{"compound": "La5CuTi2O7S5", "space_group": "Pmm2", "method": "r2SCAN meta-GGA", "remark": "the magnetic order is undecided", "net magnetization [μB/atom]": 0.02}
{"compound": "gray arsenic", "space_group": "R-3m, no. 166", "method": "DFT-LDA", "net magnetization [μB/atom]": 0.00}
{"compound": "Nb2Te5", "space_group": "C2/m, no. 12", "method": "r²SCAN+rVV10", "net magnetization [μB/atom]": 0.00}
{"compound": "Li3Fe(O2)3", "space_group": "P6_322, no. 182", "method": "r²SCAN+U", "net magnetization [μB/atom]": 0.00}
{"compound": "Sn5Te4", "space_group": "R-3m", "method": "r²SCAN+rVV10", "net magnetization [μB/atom]": 0.00}
{"compound": "LaSc2NbS6", "space_group": "P21/m", "method": "r²SCAN+rVV10", "net magnetization [μB/atom]": 0.00}
{"compound": "Be7Ni8Cr14Sn2O40", "space_group": "P1, no. 1", "method": "r2SCAN meta-GGA", "net magnetization [μB/atom]": 0.03}
{"compound": "yttrium oxide", "space_group": "R-3c, no. 167", "method": "r2SCAN meta-GGA", "net magnetization [μB/atom]": 0.00}